## oxygen vacancy in amorphous indium–gallium oxide (In:Ga atomic ratio 2:1), E_F at the CBM, referenced to ½O2
DD-PBE0 results
remark: a learned potential made the glass; not checked against measurements
std. dev. of formation energy over sites, q = +2: 0.66 eV

## amorphous InGaZnO4 (a-InGaZnO4), O atom (bonded to 2 In, 1 Ga and 1 Zn; 2.78 Å from the defect) at interstitial H (charge +1; as a hydroxyl; nearest metals Ga at 2.6 Å, In at 2.6 Å, Zn at 2.6 Å, Zn at 2.9 Å and Ga at 3.2 Å)
HSE06 on r2SCAN geometries results
remark: such values missed their lab check; a learned potential made the glass; includes a lasting rearrangement of the glass
¹⁷O quadrupolar coupling constant C_Q: -0.71 MHz

## the gas-phase reaction SeI2 → SeI + I
a collision-limit estimate on r2SCAN-D4//PBE0-D3(BJ) results
remark: not checked against measurements; spin-orbit coupling is treated only roughly
log10 k_∞ (s⁻¹), upper bound, 200 °C: -0.4
log10 k_∞ (s⁻¹), upper bound, 300 °C: 2.4
log10 k_∞ (s⁻¹), upper bound, 400 °C: 4.4

## mono-H-terminated Si(100)-(2×1) (one H bonded to each dimer atom), etch step F2(g) → F (on a further Si and a further Si) + F (on its neighbour Si), with the surface's Si-Si parted (the first reaction of F2 near the Si-Si back bond of (*Ge)(*Si)(*SiH)SiH; Ge in place of one of the site's Si neighbours), 1.18 nm² surface cell
HSE06-D3(BJ)//r2SCAN+rVV10 results
remark: not checked against measurements
ΔE from the separated reactants to the product: -5.35 eV

## gas-phase reaction SiCl3(NC4H8) → SiCl3 + NC4H8, NC4H8: pyrrolidino
PBE0-D3(BJ) results
Si-N bond length to the leaving ligand in the reactant: 1.680 Å
total Mayer-Wiberg bond order to the leaving ligand: 0.89
reciprocal of the compliance constant of the bond that breaks: 466 N/m
QTAIM charge of the leaving ligand in the reactant: -0.73 e
vertical electronic dissociation energy (unrelaxed fragments): 412 kJ/mol

## freestanding HfO2 membrane with (011) faces and 8 cation layers, derived from the polar oIII polymorph (Pca2_1), polarization axis c, +3% applied biaxial strain, 1 OH⁻ bound to the positively poled surface and as many H⁺ to the negatively poled one per 39 Å² cell
r2SCAN+rVV10 results
remark: not checked against measurements
cation interlayer distance d_7,8, counted from the positive polar face: 1.505 Å

## gas-phase ion-pair formation e⁻ + triazole → C2H2N3⁺ (SMILES C1=NC=N[N]1) + H⁻ + e⁻, parent molecule: 1,2,4-triazole
B2GP-PLYP-D3(BJ)//ωB97X-D3(BJ) results
remark: not checked against measurements; a ground state's spin is unsure
reaction threshold energy from thermochemistry at 0 K: 14.32 eV

## interstitial O in amorphous In-Ga-O with an In/Ga atomic ratio of 3/1, site optimized at q = 0 to a peroxide unit, with In neighbors 2.13, 2.32 and 2.38 Å from one O and 2.14 and 2.15 Å from the other
HSE06 results
remark: a learned potential made the glass; not checked against measurements, and a related check on crystals missed; a single hole may be bound too weakly; one site in one model; includes a lasting rearrangement of the glass
E_CBM - E(1−/0): 0.65 eV
E_CBM - E(2−/1−): 1.09 eV
acceptor ionization energy (1−/0): 1.62 eV
E(2−/1−) - E_VBM: 1.18 eV

## reaction 3 MoBr4(g) + SiCl4(g) + 8 H2(g) → Mo3Si(s) + 12 HBr(g) + 4 HCl(g)
ωB97M-V with measured sublimation enthalpies and rev-vdW-DF2's formation energy of the solid results
remark: this method missed its lab check
Δ_rH(298 K): 0.82 eV

## isolated neutral Ar–Ni atom pair, lowest-energy state found, classical scattering from the repulsive branch, as a function of c.m. collision energy
scalar-relativistic MP2 results
remark: not checked against measurements; less sure, as one determinant describes the pair poorly; far from CCSD(T), as second order isn't enough
diffusion cross section at 100 eV: 2.99 Å²
diffusion cross section at 300 eV: 1.80 Å²
diffusion cross section at 1000 eV: 0.971 Å²
diffusion cross section at 3000 eV: 0.465 Å²

## AlN in F-43m, slip by 1/2[1-10] on (110)
r²SCAN results
remark: not checked against measurements
unstable SFE with out-of-plane relaxation only: 3508 mJ/m²
fractional slip displacement at the energy maximum, relaxed only along the plane normal: 0.5
peak restoring shear stress from the GSFE curve, normal-only relaxation: 36.71 GPa

## gaseous OsO⁻, anion of: osmium monoxide
ωB97M-V//ωB97X-D3(BJ) results
multiplicity of the electronic ground state: 4